First-principles data

We ran r2SCAN on GeNi₃ (I4/mmm) and found that its ΔEf is -0.2 eV/atom. As measured, GeNi3 (Pm-3m) has a formation enthalpy of -0.303 eV/atom.
When Fe₃Ga₂Nb (P3̄m1) is calculated with PBEsol, the ΔEf is -0.3 eV/atom.